Computed values

Crystal  Space group  Theory  Shear elastic modulus [GPa]  Tensile modulus [GPa]
Lu2Pt  Pnma  r²SCAN  29  77